DFT results

underdense amorphous InGaZnO4 of density 5.24 g/cm³, In atom (bonded to 4 O; to 5 O without the defect; 3.76 Å from the defect) at an O vacancy (charge +2; the missing O was bonded to 1 In, 1 Ga and 1 Zn; nearest metals In at 2.2 Å, Zn at 2.2 Å, Ga at 2.8 Å, Zn at 3.1 Å and In at 3.5 Å) by HSE06 on r2SCAN geometries (remark: such values missed their lab check, which had only other elements; a learned potential made the glass; includes a lasting rearrangement of the glass; the sign means little, as η is near 1) → C_Q (e²qQ/h) of ¹¹⁵In 166 MHz